Calculated properties

formula & space group & functional & calculated energy gap [eV] \\
\hline
Zr6ScGa2O3 & C2/m & HISS & 0.00 \\
Ba2SrAu & P4/mmm & LDA & 0.00 \\